Simulation summary

According to PBEsol, S_N in NTiW [I4₁md, no. 109] (1 in 10) has an energy of substitution of 2.9 eV.